Computed values

substrate-free ultrathin film of anatase-type TiO₂ (parent space group I41/amd, (110) orientation, 12 cation layers), with 3 adsorbed H₂O per face in a 25 Å² surface unit cell by r2SCAN+rVV10 (remark: not checked against measurements; some molecules are loosely bound and turn easily; sensitive to the arrangement of H) → percent change in the distance between cation planes 7 and 8 with respect to the bulk (counting from the side with the higher vacuum level) -0.9 %, percent change in the distance between cation planes 8 and 9 with respect to the bulk (counting from the side with the higher vacuum level) 1.1 %, percent change in the distance between cation planes 9 and 10 with respect to the bulk (counting from the side with the higher vacuum level) -1.7 %, percent change in the distance between cation planes 10 and 11 with respect to the bulk (counting from the side with the higher vacuum level) 2.9 %, percent change in the distance between cation planes 11 and 12 with respect to the bulk (counting from the side with the higher vacuum level) -4.4 %